First-principles data

- AuAl₂ (space group Fm3̄m, No. 225), gold self-interstitial (Auᵢ): r²SCAN (remark: this method missed its lab check on diffusion in compounds) migration energy barrier 1.40 eV, Q (formation plus migration), stoichiometric crystal at 300 °C 2.88 eV
- alpha-Al₂O₃ (space group R3̄c, No. 167), carbon incorporated on the aluminum sublattice (C_Al), +1 charge state, C relaxed off-center, excluding scattering by free carriers, orientationally averaged: PBEsol (partly with r²SCAN force constants) + T-matrix and Boltzmann transport (remark: the same calculation in r2SCAN missed its lab check on dopants that give free carriers; the defect's scattering is probably a little low) defect density threshold for 10% suppression of κ_ph at T = 300 K 3.2e+19 cm^-3, defect density threshold for 50% suppression of κ_ph at T = 300 K 5.4e+20 cm^-3
- HfO₂:Ce (3.12 cat%) in the monoclinic P21/c phase, unstressed, disorder represented by a single Hf₃₁CeO₆₄ quasirandom cell: HSE06 on r²SCAN+rVV10 geometries (remark: not checked against measurements) energy relative to the polar orthorhombic Pca2_1 phase -62.7 meV per formula unit
- isolated system of one neutral tungsten atom and one neutral thallium atom, lowest electronic state found, relative to the separated-atom limit: scalar-relativistic CCSD(T) (remark: not checked against measurements; lacks spin-orbit coupling, which matters here) E_int at R = 2.6 Å -1.714 eV
- gaseous Hf(NMe2)2(OMe)⁻, singlet, anion of: bis(dimethylamido)(methoxo)hafnium: ωB97X-D3(BJ) Hirshfeld partial charge on hafnium 0.17 e, lowest Hirshfeld charge on a single dimethylamido ligand -0.42 e, maximum Hirshfeld charge among the dimethylamido ligands -0.37 e, net Hirshfeld charge on the methoxide ligand -0.38 e
- aqueous [TiO(H₃SiO₄)(OH)₂]⁻ ion, tetrahedral, singlet, ligand bound by 1 O, protonated at O ×3; ligand, in any protonation state: silicate: B3LYP-D4/C-PCM with no outer waters r(Ti–O_lig) 1.898 angstrom, r(Ti-oxo) 1.685 angstrom, d_min(Ti–OH) 1.869 angstrom, longest Ti–OH bond 1.882 angstrom
- amorphous In-Ga-Zn oxide (In:Ga:Zn = 1:1:4), In atom (neighbours O at 2.11, 2.12, 2.13, 2.25 and 2.25 Å; nearest metal Ga at 3.25 Å; 4.98 Å from the defect) at an O vacancy (charge +1; the missing O was bonded to 4 Zn; nearest metals Zn at 1.9 Å, Zn at 1.9 Å, Zn at 2.7 Å, Zn at 2.7 Å and Zn at 3.4 Å): LAK on r²SCAN geometries (remark: not checked against measurements; a learned potential made the glass; it may ionize in a larger cell; the isotropic part lacks core polarization; this form is never the stable one in HSE06) Fermi contact term for ¹¹⁵In 71.0 MHz, weakest principal hyperfine coupling to the indium-115 nucleus 70.0 MHz, ¹¹⁵In hyperfine interaction along the principal axis of second-strongest coupling 70.0 MHz, principal ¹¹⁵In hyperfine coupling constant of greatest magnitude 75.0 MHz
- wurtzite AlN with Hf on 6.25% of the cation sites and compensating vacancies on 2.08% of the cation sites, (0001) film at +3% biaxial strain, one quasi-random Al44Hf3N48 cell: LDA (remark: not checked against measurements) a-axis lattice parameter 3.216 angstrom, lattice constant c 4.835 angstrom
- zincblende Ge₀.₅Si₀.₅, yttrium incorporated on the germanium sublattice (Y_Ge): r²SCAN (remark: this charge state isn't settled) Bader charge of the Y atom in charge state +1 1.65 e
- wurtzite ZnO (space group P6₃mc, No. 186), tantalum interstitial defect (Taᵢ), Δμ_i = 0 for all elements, relative to the elemental phases: HSE06 (remark: a lower state may be missing; an unsure finite-size correction; a hybrid suits this metal reservoir poorly; not checked against measurements) ΔH_f (E_F = E_VBM + E_g/2) -1.11 eV, lowest-formation-energy charge state at midgap 5 e, defect formation energy of the +5 charge state for E_F at the valence band edge -7.47 eV
- amorphous indium gallium zinc oxide with an atomic ratio of In:Ga:Zn = 2:1:1, O atom (bonded to 2 In and 2 Zn; 3.73 Å from the defect) at an O vacancy (charge 0; the missing O was bonded to 1 In, 1 Ga and 1 Zn; nearest metals Ga at 1.5 Å, In at 1.7 Å, Zn at 2.0 Å, Ga at 3.1 Å and Zn at 3.5 Å): HSE06 on r²SCAN geometries (remark: such values missed their lab check; a learned potential made the glass) C_Q(¹⁷O) 2.62 MHz
- zero-bias MIM junction of FE Hf₀.₅Zr₀.₅O₂(001) (Pca2_1) with Mo(110) on both sides, 8 cation planes thick, ordered alloy, bcc Mo strained to fit the film, abrupt single-domain model, polarization counted from cubic fluorite, polarized from bottom to top, with one O vacancy in the outermost layer at the bottom interface, one per 79 Å², neutral cell: RPBE on r²SCAN+rVV10 geometries (remark: not checked against measurements) vacancy formation energy E_f (O₂ reference at 0 K, no correction) 3.72 eV
- dissociation of adsorbed OH into H* and O* on Ir(111) at an O precoverage of 5.8 nm⁻², in-plane cell area 1.03 nm²: r²SCAN+rVV10//rev-vdW-DF2 (remark: the same calculation in rev-vdW-DF2 missed its lab check on clean surfaces' barriers; the barrier may be too high, as the path starts above the reactants' lowest state) forward barrier E_a,fwd, referenced to the adsorbed reactant 1.49 eV, reverse activation barrier from the separately adsorbed products 1.41 eV, transition-state destabilization relative to the clean surface, both energies referenced to the gas (positive = less stable) 0.46 eV
- a free-standing (100) film of 8 cation layers cut from tetragonal (P42/nmc) HfO2, indexed on a 3.6 × 3.6 × 5.2 Å cell, with 1 H2O taken up on each face per 37 Å² cell: r²SCAN+rVV10 (remark: not checked against measurements; it may have no barrier to the lower form; sensitive to the arrangement of H; only metastable) relaxation of the metal-layer spacing d_7,8 compared with the bulk crystal (first layer on the side with the higher vacuum energy level) -18.8 %
- Ta at the Σ7 (0001) twist grain boundary in hcp Ru, substituting for Ru, 2.26 solute atoms per nm²: LAK + Landauer transport (remark: the same calculation in r2SCAN missed its lab check on pure metals' clean boundaries; the solute changed the boundary's structure; may not be converged) ΔRA relative to the clean boundary 0.086 fΩ m², resistance-area product 0.719 fΩ m², average electron reflection coefficient 54.9 %, area-normalised Landauer conductance, G/A 0.7639 ×10¹⁵ S/m²
- amorphous In-Zn oxide (In:Zn = 1:5), O atom (bonded to 4 Zn; 3.09 Å from the defect) at an O vacancy (charge 0; the missing O was bonded to 4 Zn; nearest metals Zn at 1.7 Å, Zn at 1.9 Å, Zn at 2.1 Å, Zn at 2.8 Å and Zn at 2.9 Å): r²SCAN (remark: such values missed their lab check; a learned potential made the glass; it may ionize in a larger cell) C_Q(¹⁷O) 3.32 MHz, η_Q 0.21
- gaseous SiH2(NCMe), name: (acetonitrile)dihydridosilicon: ωB97M-V without VV10//ωB97X-D3(BJ) μ 7.50 D
- Ni2Al3 (space group P-3m1), 0.2 at.% excess Al: RPBE + transition-state theory with r²SCAN vibrations (remark: the same calculation in r2SCAN missed its lab check on diffusion in compounds; leaves out a mechanism that could be faster; a lower path may exist) activation energy for net-transport (non-tracer) diffusion of Al in the basal plane at 300 °C 2.23 eV, log10 of the mass-transport (not tracer) diffusion coefficient of Al in cm²/s at 100 °C in the basal plane -35.6, log10 of the mass-transport (not tracer) diffusion coefficient of Al in cm²/s at 300 °C in the basal plane -25.1, log10 of the mass-transport (not tracer) diffusion coefficient of Al in cm²/s at 400 °C in the basal plane -22.1
- amorphous indium gallium zinc oxide with an atomic ratio of In:Ga:Zn = 4:2:3, O atom (of a hydroxyl; neighbours Ga at 1.95 Å (which has 3 O), Zn at 2.26 Å (4 O), In at 2.35 Å (5 O); H at 1.022 Å; 1.02 Å from the defect) at interstitial H (charge -1; as a hydroxyl; nearest metals Zn at 2.3 Å, Ga at 2.3 Å, Zn at 2.6 Å, Zn at 2.7 Å and In at 2.7 Å): r²SCAN ΔSCF (remark: a learned potential made the glass; metals trap two of the electrons, and in HSE06 such forms are almost never as stable as charge +1; without the cell's charged background, about 0.2 eV higher per unit of positive charge) O 1s XPS binding energy shift vs. the mean over O atoms in the defect-free film 0.69 eV
- amorphous ternary oxide containing indium and zinc in a mole ratio of 2 to 1, In atom (neighbours O at 2.08, 2.11, 2.19, 2.20, 2.34 and 2.35 Å; nearest metal In at 3.12 Å; 6.65 Å from the defect) at an O vacancy holding one H (charge 0; as H on metal; the missing O was bonded to 4 In; nearest metals In at 2.0 Å, In at 2.2 Å, In at 2.2 Å, In at 2.7 Å and Zn at 3.6 Å): r²SCAN (remark: a learned potential made the glass; it may ionize in a larger cell; this form is never the stable one in HSE06) l = 0 component of the spin population in the atom's PAW augmentation sphere 0.003 electrons, p contribution to the atom's net spin in its projector augmented-wave (PAW) sphere 0.001 electrons, on-site d spin population (PAW sphere) 0.001 electrons
- SiCl4 adsorbed on α-cristobalite SiO2(101) with 4.9 Cl per nm², coverage 0.61 per nm², intact: r²SCAN+rVV10 d_min(Cl_ads···Cl_surf), nonbonded 3.44 angstrom, largest adsorption-induced change in Si-Cl bond length -0.002 angstrom
- monoclinic ZrO₂, titanium incorporated on the zirconium sublattice (Ti_Zr), charge +1, spin 1/2, about C1 symmetry, nucleus: O with 3 Zr at 2.03 to 2.21 Å, 2.78 Å from the atom with the most spin: HSE06 (remark: a lower, rearranged state exists) l = 1 component of the spin population in the atom's PAW sphere 0.033 electrons
- O-deficient site (V_O) with 2 H added, close to the a-HfO₂/a-InGa₃Zn₂O₈ interface, d_int = 0.2 Å (in a-HfO₂, from interface #1): r²SCAN (remark: one site in one model; one charge is only metastable; the same calculation in HSE06 missed its lab check) E_t − E_v (+2/0), a-InGa₃Zn₂O₈ 2.89 eV
- dissociative (e,2e) reaction of gas-phase SiHBrI₂ leading to neutral SiHBrI and the I⁺ ion: PBE0-D3(BJ)//ωB97X-D3(BJ) (remark: not checked against measurements) thermochemical onset at 0 K 13.34 eV